Calculated properties

## a free-standing (011) film of 8 cation layers cut from polar orthorhombic (Pca21) Hf0.5Zr0.5O2, polar axis c, Hf and Zr in alternate planes, with 1 HF taken up on each face per 37 Å² cell
LDA on r2SCAN+rVV10 geometries results
remark: not checked against measurements; includes the effect of the field from its faces' net charge; it may have no barrier to the lower form; rough, as the bare film leaves this phase; only metastable
adsorption energy per HF relative to the bare film (negative if favorable): -1.831 eV

## unsupported (112) nanosheet comprising 8 cationic layers of t-HfO2 (P42/nmc), top and bottom surfaces each with 5 H2O added per 36 Å², Miller indices of the 3.6 × 3.6 × 5.2 Å cell
LDA on r2SCAN+rVV10 geometries results
remark: the same calculation in r2SCAN+rVV10 missed its lab check; the film left that phase as it relaxed, and what it became depends on the search
adsorption energy per H2O relative to the bare film (negative if favorable): -1.715 eV